DFT results

CsLiCu2Br4 (space group I222), +1% uniaxial strain along [100], other dimensions held / r²SCAN / lowest optical phonon frequency at Γ (imaginary shown as negative) 15.74 cm^-1 / orientationally averaged electronic relative permittivity εr,∞ 2.991 / mean long-wavelength refractive index 1.730
CaZrP2O8 (space group No. 12) / GGA-PBEsol / volume 13 Å³/atom
Ag2PbSnCl6 (space group No. 146) / r²SCAN (remark: doubtful) / hole effective mass mh* harmonically averaged over directions 1.654 m0
LaNi2Ga (space group No. 194) / r²SCAN / room-temperature resistivity 30 μΩ-cm
ZnNiP (space group No. 129) / GGA-PBEsol / room-temperature resistivity 18 μΩ-cm
ZrVN2 (space group No. 174) / r²SCAN / mean density of states in a window of roughly ±0.4 eV centred on EF 0.448 states/eV per atom
InAl3Ga2N6 (space group No. 8), +3% biaxial strain in the (001) plane / GGA-PBEsol / static dielectric constant κ 11
Li6S2Se (space group No. 139) / PET-OMAD-S+D3(BJ) (machine-learned potential) / K0 44 GPa